Task: estimate the BEEF-vdW result for the (11-20) face of VCrCsCl6 (space group P312) (12.4 Å film).
Answer: CBM depth below vacuum 5.14 eV

Task: estimate the TM result for the (11-20) face of Al2In2BAs5 (space group R3m) (4.0 Å film).
Answer: CBM depth below vacuum 3.75 eV